{"formula": "gaseous WCl5(py)", "case": "name: pentachloro(pyridine)tungsten", "xc": "ωB97X-D3(BJ)", "widest Cl–W–N angle [°]": 180}